Calculated properties

compound & symmetry & case & method & remark & result & experimental value \\
\hline
PtNi3Ge2Si2 & Pm & uniaxial strain ∥ [001]: +2% & DFT (PBEsol) & - & density of states within about 0.2 eV of the Fermi level 0.324 states/eV per atom; energy relative to the unstrained cell 2.038 meV/atom; uniaxial stress, positive in tension 2.550 GPa & - \\
AlVGe2 & R3m & at 10 gigapascals & TPSS & doubtful & density of states within about 0.2 eV of the Fermi level 0.643 states/eV per atom & - \\
TiWSi4 & Amm2 & uniaxial strain ∥ [001]: -3.6% & DFT (PBEsol) & - & density of states within about 0.2 eV of the Fermi level 0.475 states/eV per atom; energy relative to the unstrained cell 13.96 meV/atom; uniaxial stress, positive in tension -9.482 GPa & - \\
Zr3Ag3Zn2 & Pmm2 & at the lattice parameters of Zr3Ag3Hg2 & DFT (PBEsol) & - & density of states within about 0.2 eV of the Fermi level 0.631 states/eV per atom & - \\
Li2I3 & R-3c & at 4 GPa & DFT (PBEsol) & - & density of states within about 0.2 eV of the Fermi level 0.506 states/eV per atom & - \\
ordered NiSi0.25Ge0.75 & Pm & -2.4% equibiaxial strain in (100) & SCAN & - & density of states within about 0.2 eV of the Fermi level 0.258 states/eV per atom & - \\
Re3B & Cmcm & at 15 GPa & DFT-LDA & - & density of states within about 0.2 eV of the Fermi level 0.540 states/eV per atom & - \\
CoNiGeSi & Pmm2 & +1.2% equibiaxial strain in (010) & AM05 & - & density of states within about 0.2 eV of the Fermi level 0.543 states/eV per atom; mean Fermi velocity 3.041 10⁵ m/s; energy relative to the unstrained cell 2.181 meV/atom; mean in-plane stress, positive in tension 2.169 GPa & - \\
Pd2Co3 & R-3m & +1.6% equibiaxial strain in (001) & DFT (PBEsol) & - & density of states within about 0.2 eV of the Fermi level 1.025 states/eV per atom; spin polarisation near the Fermi level -70.68 %; largest spin moment on one atom 1.904 μB; mean in-plane stress, positive in tension 6.384 GPa & - \\
RhAuPb4 & I422 & uniaxial strain ∥ [110]: -1.6% & DFT (PBEsol) & - & density of states within about 0.2 eV of the Fermi level 0.510 states/eV per atom; energy relative to the unstrained cell 1.232 meV/atom; uniaxial stress, positive in tension -1.086 GPa & - \\
WNbTe4 & - & freestanding sheet & rSCAN & - & density of states within about 0.2 eV of the Fermi level 0.336 states/eV per atom & - \\
fcc Pt & - & - & RPBE & - & density of states within about 0.2 eV of the Fermi level 1.946 states/eV per atom; mean Fermi velocity 3.967 10⁵ m/s; shear modulus (Hill average) 49.81 GPa; Young's modulus (Hill average) 139.4 GPa; elastic constant C11 286.7 GPa; elastic constant C12 204.2 GPa & shear modulus 64 GPa (approximate, depends on sample preparation), Young's modulus 170 GPa (fcc), C11 347 GPa (fcc), C12 250.7 GPa (fcc, 298 K) \\